HSE gives the Al–As complex (Al_Si–As_Si) in α-quartz silica (charge +1, spin 1/2, about C1 symmetry, nucleus: As with 4 O at 1.65 to 1.68 Å, part of the defect, 4.05 Å from the atom with the most spin) (remark: HSE06, which gave the structure, may spread the hole too far) a quadrupole coupling constant e²qQ/h of ⁷⁵As of -34.6 MHz, an EFG asymmetry parameter η of 0.58 and a net spin within the atom's Voronoi cell of 0.000 electrons.